Calculated properties

When Y11Mg9Co4 (#65) is calculated with DFT-r2SCAN, the calculated bandgap is 0.00 eV.

When D03 Ta3W (#225) is calculated with r²SCAN+rVV10, the compression modulus is 234 GPa.

When Li2CaAg2 (P4/mmm) is calculated with DFT-r2SCAN, the mean atomic volume is 21.3 Å³/atom.

We ran r²SCAN+rVV10 on Ag2MgSiSe4 (I-4) and found that its ΔHf is -0.60 eV/atom.

We ran the study of adsorption in HSE06 (starting from r²SCAN+rVV10's structures) on the (0 1 0) wurtzite-stannite Li2CdGeS4 surface and found that its DFT-HSE06 adsorption energy of atomic hydrogen is 1.35 eV.

We ran r²SCAN+rVV10 on Li3Mg5PbSb3 (#160) and found that its ΔHf is -0.54 eV/atom.

When InAlO2 (#166) (without spin polarization) is calculated with DFT-r2SCAN, the mean atomic volume is 13.5 Å³/atom.

When a neutral O-site vacancy in PtSnO4 (#10) is calculated with DFT-r2SCAN, the net moment change per monovacancy (ΔM_vac) is 0.00 μ_B.

We ran a hydrogen-like model (on r²SCAN's band mass) on Na at an interstitial site in PtGe64 (#166) (remark: a hydrogen-like estimate) and found that its depth of the donor charge transition level from the CBM is 0.00 eV and its trap depth of the deepest defect level, relative to the nearest band edge is 0.00 eV.

When Bi4GeS7 (#164) is calculated with G0W0 from r²SCAN, the calculated G0W0 band gap is 1.12 eV.

We ran DFT-r2SCAN on ZrNi2Si2 (#139) and found that its compression modulus is 184 GPa.

When the (3 3 1) CsInF3 surface (#225) is calculated with DFT-r2SCAN, the specific surface energy is 0.23 J m⁻².